r²SCAN predicts that ZnAlGe2As4 (space group Fmm2, no. 42) has a bulk modulus B of 62 GPa.
r²SCAN gives Hf2TiSe4 (space group C2/m, no. 12) a bulk modulus B of 71 GPa.
r²SCAN predicts that Pu2Ir3Zn (space group R-3m, no. 166) has a density of states at the Fermi energy including spin-orbit interaction of 1.21 per eV per atom.
r²SCAN+rVV10 predicts that C7H6BrN3O (space group P-1, no. 2) has an unsigned quadrupole coupling constant (QCC) of Br of 557 MHz and a highest Br NQR frequency of 279 MHz.
r²SCAN gives SrCa3Ti4O12 (space group Pm) a strontium electric field gradient (Vzz) of -3.61 ×10²¹ V/m², an asymmetry parameter of the electric field gradient at Sr of 0.83, an unsigned quadrupole coupling constant (QCC) of Sr of 26.6 MHz and a highest Sr NQR frequency of 4.18 MHz.
r²SCAN gives Ba2NbO3N (space group Cmcm) a band-gap shift per unit pressure of -6.1 meV/GPa, a calculated V(dE_g/dV) of 0.69 eV, a calculated volume deformation potential of the minimum direct band gap of 0.69 eV and a K of 113 GPa.
r²SCAN predicts that Au5Sb (space group C2/m, no. 12) has an unscreened free-carrier plasma energy ħω_p of 6.61 eV, a minimum Drude plasma frequency over polarization directions of 6.30 eV, a localised surface plasmon Q factor (−ε1/ε2) for 633 nm light of 0.70, a percentage of solar radiation absorbed by an opaque slab of 28 %, a luminous transmittance T_lum for a 10 nm thin film of 22 % and a hyperbolic window width of 0.00 eV.
r²SCAN predicts that Ca2Pt2Ag (space group Immm, no. 71) has a heat of formation of -0.82 eV atom⁻¹.
r²SCAN+rVV10 predicts that C9H11BrN2O3 (space group P-1, no. 2) has an elastic tensor component C44 of 2.4 GPa, an elastic tensor component C55 of 6.4 GPa, an elastic tensor component C66 of 8.5 GPa, an elastic tensor component C14 of 2.1 GPa, an elastic tensor component C15 of 0.1 GPa and an elastic tensor component C16 of -0.1 GPa.
r²SCAN+rVV10 gives Sr3In2P4 (space group Pnnm, no. 58) a shear modulus of 32.0 GPa, a Young's modulus E of 79.0 GPa, a transverse contraction ratio of 0.23, a calculated density of 4.27 g/cc, a K of 46.0 GPa and a universal anisotropy factor AU of 0.85. Measurements on Sr3In2P4 (Pnnm) find a density of 4.28 g/cm³ (orthorhombic, X-ray density).
r²SCAN+rVV10 gives LiAgHgBr4 (space group Imma, no. 74) a hull distance of 29 meV per atom, an atomisation energy per atom of 2.46 eV atom⁻¹, a calculated density of 5.55 g/cc and a SOC-corrected formation energy of -0.820 eV atom⁻¹.
r²SCAN gives Sc6RhZn3 (space group P21/m, no. 11) an average QTAIM atomic volume of Sc of 13.1 Å3, an average QTAIM atomic volume of Rh of 31.9 Å3 and an average QTAIM atomic volume of Zn of 27.3 Å3.
r²SCAN+rVV10 gives AuScSnTe3 (space group Cmcm, no. 63) a 450 nm reflectance of 51 %, a 550 nm reflectance of 52 %, a 633 nm reflectance of 51 % and a 650 nm reflectance of 51 %.
r²SCAN+rVV10 predicts that YInTe2 (space group R3m, no. 160) has an Y 4d PDOS per atom integrated over occupied states of 1.9, an In 5s PDOS per atom integrated over occupied states of 1.9, a band center ε_5s − E_VBM of occupied In states of -4.26 eV, an In 5p PDOS per atom integrated over occupied states of 1.1, a Te 5s PDOS per atom integrated over occupied states of 1.7 and a band center ε_5s − E_VBM of occupied Te states of -11.63 eV.
HSE06 predicts that K2Cr2SiSe6 (space group C2/m, no. 12) has a calculated minimum direct energy gap of 2.20 eV.
r²SCAN+rVV10 predicts that C9H13FN6O3 (space group P-1, no. 2) has a hole effective mass at 9° from the c axis of 4.7 m0, a hole effective mass at 12 degrees from the direction perpendicular to the bc plane of 8.3 m0 and a hole effective mass at 3° from the normal to the ac plane of 34 m0.